DFT results

compound & space group & system & method & remark & result \\
\hline
SrCaSbI & P4/mmm, tetragonal & - & PBEsol & - & bulk modulus B 32 GPa \\
B2 CoAl(110) slab & Pm-3m, cubic & 8.0 Å thick film & PBEsol & - & E_vac − E_F 4.9 eV \\
Pd2AgSn2 & P3m1 & neutral Sn-on-Pd antisite (next to 3 Ag, 3 Pd and 5 Sn), 30-atom cell, from the pure elements & SevenNet-l3i5 (machine-learned potential) & - & formation energy 1.9 eV \\
Fe3Ni2 & C2/m, monoclinic & neutral Fe monovacancy (next to 8 Fe and 4 Ni), 30-atom supercell & PBE & - & mean radial shift ⟨Δr⟩ of the defect's first neighbours (negative if inward) -0.038 Å; maximum change in position of a host atom 0.114 Å \\
LuScNi2Sb2 & R3m, rhombohedral & - & PBEsol & - & heat of formation -0.9 eV/atom \\
NbMoSe3S & P3m1 & - & PBE+D3(BJ) & - & cell parameter a 3.318 Å; lattice constant c 12.42 Å; density 6.419 g/cm³; ⟨d_NN⟩ 2.515 Å; average nearest-neighbor distance around S (CN = 3) 2.453 Å \\
Ga2Al2N3P & P3m1, trigonal & - & PBE & - & DOS within ~0.4 eV of E_F 0.059 states/eV per atom \\
RuFe2Ni(110) slab & P4/mmm, tetragonal & 8.4 Å thick film & r²SCAN & doubtful: the cells may differ in a second way, such as a distortion that only some of them made, so their differences needn't come from the stated change & DOS within ~0.2 eV of E_F 0.988 states/eV per atom; spin polarization near the Fermi level 1.54 %; highest spin moment of any atom 3.146 μB \\